First-principles data

Within harmonic transition-state theory on RPBE//rev-vdW-DF2, the reaction Cu(CH3N(CH2)CH2CH(CH3)O)* → Cu* + CH3N(CH2)CH2CH(CH3)O* on Al/Cu-terminated θ-CuAl2(101) (remark: the surface itself rearranges; an earlier saddle may be higher) is found to have a log10 of the forward rate coefficient in s⁻¹ at 200 °C of 6.0, a log10 of the forward rate coefficient in s⁻¹ at 300 °C of 7.1, a log10 of the forward rate coefficient in s⁻¹ at 400 °C of 7.9 and a log10 of the backward rate constant in site⁻¹ s⁻¹ at 300 °C and unit coverages of 8.2.

adsorbed RuCl2(CO)3 reacting with adsorbed H to give adsorbed RuCl(CO)3 plus adsorbed HCl on the Al-terminated (100) surface of RuAl precovered with 13.0 H per nm² (A = 1.07 nm²) was studied in harmonic transition-state theory on optB88-vdW//rev-vdW-DF2 (remark: the same calculation in rev-vdW-DF2 missed its lab check on clean surfaces' barriers; the layer rearranges into a higher form than its reference, and a lower one may exist; it may split as it lands; only an estimate, as no saddle converged; may be too fast, as any rise to the separated fragments isn't counted), where its lg(kf/s⁻¹) at 200 °C, site-normalised, unit coverages equals -10.6, its lg(kf/s⁻¹) at 300 °C, site-normalised, unit coverages equals -6.4 and its lg(kf/s⁻¹) at 400 °C, site-normalised, unit coverages equals -3.4.

the aqueous cleavage of the Si-N bond of Si(OH)3-N(CH3)SiH3 (a cluster model of SiCN) by acid hydrolysis with H3O⁺ (3 further explicit waters, etchant at 1 mol/L, associative path) was studied in ωB97M-V/C-PCM//B3LYP-D4 (remark: this method missed its lab check), where its ΔG(separated reactants → reactant complex) at 25 °C equals 8.2 kJ/mol, its relative Gibbs energy of TS1 (Si-O formation, 25 °C, separated reactants taken as zero) equals 16.0 kJ/mol, its free energy of the adduct intermediate relative to the isolated reactants at 25 °C equals 11.5 kJ/mol, its G(TS2) − G(separated reactants) for Si–N bond breaking with H transfer at 25 °C equals 30.4 kJ/mol and its ΔG of the product complex vs. separated reactants (25 °C) equals -56.9 kJ/mol.

Within PBEsol, (La, Ga) co-substituted perovskite BaTiO3 (4 La on Ba sites and 4 Ga on Ti sites per 8 formula units) (monoclinic Cc, single special quasirandom structure at zero stress, pseudocubic axes a ≤ b ≤ c) (remark: not checked against measurements; includes local shifts around the defects) is found to have an average polar displacement of Ti along a of 0.011 Å, a mean Ti polar displacement along the b axis of 0.011 Å and a mean Ti polar displacement ⟨uc⟩ of 0.040 Å.

Within optB86b-vdW, an antiparallel heterostructure with MgCl2 as the upper layer and PtSe2 as the lower layer, at the midpoint of the AbC AcB to AbC BaC sliding path (stacking order: bottom → top, anions: uppercase, in-plane lattices: strained to match) (remark: not checked against measurements; sensitive to the choice of valence shells) is found to have an energy measured from that of the AbC AcB stacking sequence of 11.18 meV per unit cell and an interlayer distance between facing atomic planes of 3.270 Å.

Within rev-vdW-DF2, Re_5/β-Si3N4(0001) (bare surface) (no chemical reaction with the support) (remark: the same calculation in r2SCAN+rVV10 missed its lab check; the surface is metastable, as it has a lower form; the flat form isn't level) is found to have an energy of the heaped or upright form relative to the flat-lying form of 0.08 eV.

An O atom (bonded to 2 Ga; 3.05 Å from the defect) at an O vacancy holding one H (charge -1; as H on metal; the missing O was bonded to 3 Ga; nearest metals Ga at 1.6 Å, Ga at 1.9 Å, Ga at 2.1 Å, Ga at 3.2 Å and Ga at 3.4 Å) in Ga2O3 in the amorphous phase was studied in LAK on r2SCAN geometries (remark: such values missed their lab check; a learned potential made the glass; metals trap two of the electrons), where its electric quadrupole coupling constant C_Q of the O-17 nucleus equals -5.82 MHz.

Within r2SCAN+rVV10, a neutral Y atom on Al's site in AlN(000-1) under H coverage (0.75 ML H (per top-layer atom), cell area 1.00 nm²) (remark: this method missed its lab check; includes a rearrangement of the surface) is found to have a segregation energy from the sixth atomic layer to the fourth atomic layer (negative if favourable) of -0.35 eV.

Within PBEsol ΔSCF on r2SCAN+rVV10 geometries, an F atom (in F4W; bonded to W; F-W 1.84 Å) of the adsorbed product of the step WF5* → WF4* + F* (earlier: WF6 dissociates at its bond to F) on pristine monoclinic HfO2(-111) (surface coverage 0.76 nm⁻²) (remark: not checked against measurements; the product may have lower forms) is found to have a F 1s binding energy shift relative to F bonded to W in gas-phase WF6 of -2.28 eV.

Atomic bromine adsorbed on the (111) surface of cubic Cu (copper) in Fm-3m (surface: vicinal (332) (unreconstructed), step: B (close-packed, triangular microfacet), terrace width: 11.7 Å, coverage: 1 Br/7.6 Å of step, adsorption site: mid-terrace, coordination: 2 Cu_terrace) was studied in r2SCAN+rVV10 on rescaled PBEsol geometries (remark: not checked against measurements), where its relative energy ΔE with respect to the most favorable terrace site equals 0.07 eV.

Within r2SCAN ΔSCF on r2SCAN+rVV10 geometries, a C atom (in C14H17Ru; bonded to H, 2 C and Ru; one of 4 alike) of reacted Ru(EtCp)2 (split into C14H17Ru (on Ta) and H (on Ta)) on clean Ta(110) (surface coverage 0.81 nm⁻²) (remark: its lab check passed, but had no case like this; other products may be lower; a charge-transfer final state, so the main line may lie higher) is found to have a BE(C 1s) relative to the Fermi edge with single-line experimental calibration of 284.57 eV.

The reaction Ti(Me2amd)2* + 2 F* → Ti vacancy + TiF2(Me2amd)2(g) (Me2amd = N,N'-dimethylacetamidinate) at a top Ti atom (originally bonded to 4 O and 2 F) on fluorinated anatase TiO2(101) with an F coverage of 10.3 nm⁻² (cell area 1.16 nm²) was studied in ωB97M-V//r2SCAN+rVV10 (remark: not checked against measurements; a state may be metastable), where its desorption energy of the etching product equals 3.76 eV.

Ga_{Zr}–V_{O} in monoclinic zirconium dioxide (charge -2, spin 1/2, on the O site with 3 Zr at a mean 2.09 Å, about C1 symmetry, nucleus: Zr with 6 O at 2.11 to 2.26 Å, with the most spin) was studied in HSE06, where its Voronoi atomic spin population ρ equals 0.436 electrons, its spin-up minus spin-down s occupation in the atom's PAW sphere equals 0.032 electrons, its p-projected spin magnetization within the atom's PAW sphere equals 0.001 electrons, its d-orbital spin population in the atom's PAW sphere equals 0.292 electrons and its f-electron spin density integrated over the atomic PAW sphere equals 0.001 electrons.

the gas-phase dissociative electron attachment e⁻ + MnCp(CO)(CNMe) → Mn(CO)(CNMe) + Cp⁻ (CNMe: methyl isocyanide) was studied in ωB97M-V//ωB97X-D3(BJ) (remark: not checked against measurements; a ground state's spin is unsure), where its thermochemical threshold at 0 K equals 1.96 eV.

CH3OH* dissociation into CH3O* + H* on the Ru(10-15) surface at an acac coverage of 1.8 nm⁻² (1.69 nm² cell, acac: acetylacetonate) was studied in r2SCAN+rVV10//rev-vdW-DF2 (remark: the same calculation in rev-vdW-DF2 missed its lab check on clean surfaces' barriers; the barrier may be too high, as the path starts above the reactants' lowest state), where its forward barrier Ea,fwd, referenced to the adsorbed reactant equals 1.36 eV and its transition-state energy relative to the separately adsorbed products equals 2.01 eV.

The etch step I(g) → I (on its neighbour Ge), with the surface's Ge-Ge (the named bond) parted, which frees GeI3 (the first reaction of I• near the Ge-Ge back bond of (*Ge)GeI3) on Ge(111), with one H on each top Ge atom (1.25 nm² cell) was studied in transition-state theory on HSE06-D3(BJ)//r2SCAN+rVV10 (remark: this method missed its lab check on barriers; a barrierless path may exist; a lower path may exist; another bond may react more easily; semilocal DFT tends to lower or remove radicals' barriers; without the halogen atom's spin-orbit coupling), where its log10 of the reaction rate per free site (s⁻¹) from the gas at 1 Torr and 250 °C equals 2.1 and its log10 of the reaction rate per free site (s⁻¹) from the gas at 1 Torr and 600 °C equals 2.9.